- tetragonal Sr₂Pd₃CuZn₄ (space group P4̄m2): r²SCAN optical dielectric constant (real part, 633 nm) -13, imaginary part of the dielectric constant at a wavelength of 633 nm 12
- orthorhombic SrMgGe₃ (space group Cmcm): r²SCAN optical dielectric constant (real part, 633 nm) 5.7, imaginary part of the dielectric constant at a wavelength of 633 nm 12
- monoclinic BaPd₃Zn₉ (space group C2/m): r²SCAN optical dielectric constant (real part, 633 nm) -11, imaginary part of the dielectric constant at a wavelength of 633 nm 14
- orthorhombic LiRh₂Zn₃ (space group Cmmm): r²SCAN optical dielectric constant (real part, 633 nm) -4.6, imaginary part of the dielectric constant at a wavelength of 633 nm 18
- SrPd3Si (space group Imma): r²SCAN optical dielectric constant (real part, 633 nm) 2.7, imaginary part of the dielectric constant at a wavelength of 633 nm 19
- cubic Sc₃AgC (space group Pm3̄m): r²SCAN optical dielectric constant (real part, 633 nm) 12, imaginary part of the dielectric constant at a wavelength of 633 nm 12
- cubic Fe₂TaGe (space group Fm3̄m): r²SCAN optical dielectric constant (real part, 633 nm) 14, imaginary part of the dielectric constant at a wavelength of 633 nm 21
- tetragonal BaIrIn₅ (space group P4/mmm): r²SCAN optical dielectric constant (real part, 633 nm) -9.6, imaginary part of the dielectric constant at a wavelength of 633 nm 21
- SrPd (space group Cmcm): r²SCAN optical dielectric constant (real part, 633 nm) -1.0, imaginary part of the dielectric constant at a wavelength of 633 nm 11
- tetragonal Y₂Ni₃IrSi₄ (space group P4̄m2): r²SCAN optical dielectric constant (real part, 633 nm) -0.65, imaginary part of the dielectric constant at a wavelength of 633 nm 16
- tetragonal La₂Pt₄AuSi₃ (space group P4̄m2): r²SCAN optical dielectric constant (real part, 633 nm) -2.0, imaginary part of the dielectric constant at a wavelength of 633 nm 13
- tetragonal TiV₃Fe₄ (space group P4/mmm): r²SCAN optical dielectric constant (real part, 633 nm) 2.9, imaginary part of the dielectric constant at a wavelength of 633 nm 18
- orthorhombic Tb₃WB₇ (space group Cmcm): r²SCAN optical dielectric constant (real part, 633 nm) 7.7, imaginary part of the dielectric constant at a wavelength of 633 nm 14
- trigonal ZrNb₃V₈ (space group P3m1): r²SCAN optical dielectric constant (real part, 633 nm) -0.70, imaginary part of the dielectric constant at a wavelength of 633 nm 38
- cubic TiTaFeRu (space group F4̄3m): r²SCAN optical dielectric constant (real part, 633 nm) 12, imaginary part of the dielectric constant at a wavelength of 633 nm 31
- tetragonal W₂Rh₉Pt (space group P4/mmm): r²SCAN optical dielectric constant (real part, 633 nm) -18, imaginary part of the dielectric constant at a wavelength of 633 nm 47